With r2SCAN, we obtain for Li<sub>3</sub>CaB<sub>6</sub>C<sub>6</sub> (P-31m, trigonal) a shear modulus of 79 GPa and a Young modulus of 200 GPa.
With r2SCAN, we obtain for Tm<sub>4</sub>As<sub>3</sub>S<sub>3</sub> (P4mm, tetragonal) a shear modulus of 53 GPa and a Young modulus of 131 GPa.
With r2SCAN, we obtain for barium yttrium sulfide (BaY<sub>2</sub>S<sub>4</sub>) (Pnma, orthorhombic) a shear modulus of 35 GPa and a Young modulus of 88 GPa.
With r2SCAN, we obtain for Sr3RuO5 (P4/mmm) a shear modulus of 71 GPa and a Young modulus of 181 GPa.
Calculations on silver magnesium tin oxide (Ag<sub>2</sub>MgSnO<sub>4</sub>) (C2/m, monoclinic) with r2SCAN yield a shear modulus of 39 GPa and a Young modulus of 107 GPa.
Calculations on B<sub>7</sub>O<sub>3</sub>N<sub>5</sub> (R3m, rhombohedral) with r2SCAN yield a shear modulus of 310 GPa and a Young modulus of 710 GPa.
Calculations on TiTeS (P3m1) with r2SCAN+rVV10 yield a shear modulus of 22 GPa and a Young modulus of 53 GPa.
Calculations on PbGe<sub>3</sub>O<sub>8</sub> (Cmmm, orthorhombic) with r2SCAN yield a shear modulus of 108 GPa and a Young modulus of 278 GPa.
With r2SCAN, we obtain for SrCdO2 (P3m1) a shear modulus of 23 GPa and a Young modulus of 64 GPa.
With r2SCAN, we obtain for hafnium zirconium nitride (Hf<sub>2</sub>ZrN<sub>2</sub>) (R3m, rhombohedral) a shear modulus of 137 GPa and a Young modulus of 339 GPa.
With r2SCAN+rVV10, we obtain for bismuth telluride (BiTe) (R-3m, rhombohedral) a shear modulus of 10 GPa and a Young modulus of 29 GPa.
Calculations on MgTeS<sub>3</sub> (P6<sub>3</sub>, hexagonal) with r2SCAN+rVV10 yield a shear modulus of 21 GPa and a Young modulus of 50 GPa.
With r2SCAN+rVV10, we obtain for scandium gold antimonide (Sc<sub>3</sub>Au<sub>3</sub>Sb<sub>4</sub>) (I-43d, cubic) a shear modulus of 39 GPa and a Young modulus of 102 GPa.
With r2SCAN, we obtain for osmium boride (Os<sub>2</sub>B) (P6<sub>3</sub>/mmc, hexagonal) a shear modulus of 212 GPa and a Young modulus of 538 GPa.
Calculations on Na7SrMgPd (P4mm) with r2SCAN yield a shear modulus of 6 GPa and a Young modulus of 16 GPa.
With r2SCAN, we obtain for barium tantalum oxide (BaTaO<sub>3</sub>) (Pm-3m, cubic) a shear modulus of 101 GPa and a Young modulus of 258 GPa.
With r2SCAN+rVV10, we obtain for rubidium gold hydride (RbAuH<sub>3</sub>) (I4/mmm, tetragonal) a shear modulus of 12 GPa and a Young modulus of 31 GPa.
With r2SCAN+rVV10, we obtain for strontium niobium oxide (Sr<sub>3</sub>NbO<sub>5</sub>) (P4/mmm, tetragonal) a shear modulus of 67 GPa and a Young modulus of 171 GPa.
Calculations on TiTaNiAl<sub>5</sub> intermetallic (Pmm2, orthorhombic) with r2SCAN yield a shear modulus of 92.9 GPa and a Young modulus of 228 GPa.
With r2SCAN+rVV10, we obtain for Bi<sub>2</sub>Po<sub>3</sub> (R-3m, rhombohedral) a shear modulus of 19 GPa and a Young modulus of 49 GPa.
Calculations on YTi3O6 (Ia-3) with r2SCAN+U yield a shear modulus of 63 GPa and a Young modulus of 170 GPa.
With r2SCAN+U, we obtain for O3-NaVO<sub>2</sub> a shear modulus of 83 GPa and a Young modulus of 205 GPa.
Calculations on aluminum tin telluride (Al<sub>2</sub>SnTe) (I-42d, tetragonal) with r2SCAN yield a shear modulus of 26 GPa and a Young modulus of 66 GPa.
With r2SCAN+rVV10, we obtain for Cs<sub>2</sub>(NO<sub>3</sub>)Cl (Pnma, orthorhombic) a shear modulus of 8 GPa and a Young modulus of 20 GPa.
With r2SCAN, we obtain for platinum chromium niobium oxide (PtCrNbO<sub>6</sub>) (P312, trigonal) a shear modulus of 118 GPa and a Young modulus of 307 GPa.
With r2SCAN, we obtain for Sr2AgSc2Ge2VO12 (C2/c) a shear modulus of 44 GPa and a Young modulus of 116 GPa.
When Si (Fd-3m) is measured, the shear modulus is 67 GPa (polycrystal, 298 K) and the Young's modulus is 170 GPa (single crystal, bulk value). With r2SCAN, we obtain for open-framework Si (Si24) a shear modulus of 52 GPa and a Young modulus of 130 GPa.
With r2SCAN, we obtain for InHfN2 (R-3m) a shear modulus of 56 GPa and a Young modulus of 148 GPa.
Calculations on SiAsPS<sub>6</sub> (Cc, monoclinic) with r2SCAN+rVV10 yield a shear modulus of 14 GPa and a Young modulus of 36 GPa.
With r2SCAN, we obtain for cadmium zinc iodide (CdZnI<sub>4</sub>) (P-43n, cubic) a shear modulus of 3 GPa and a Young modulus of 7 GPa.
With r2SCAN, we obtain for Sn17Ge6 (I-43m) a shear modulus of 24 GPa and a Young modulus of 61 GPa.
Calculations on Ba<sub>2</sub>Ca<sub>2</sub>Zn<sub>3</sub>As<sub>3</sub>F<sub>5</sub> (R-3m, rhombohedral) with r2SCAN yield a shear modulus of 33 GPa and a Young modulus of 85 GPa.